{"formula": "S on the Ni site at the Σ11 (113)[1-10] symmetric tilt grain boundary in fluorite NiSi2", "case": "1 solute atom per 0.72 nm²", "xc": "DFT-PBEsol", "remark": "not checked against measurements; the solute relaxes over 1 Å off that site", "segregation energy from a substitutional site in bulk NiSi2 (negative if bound) (most stable site) [eV]": -1.78}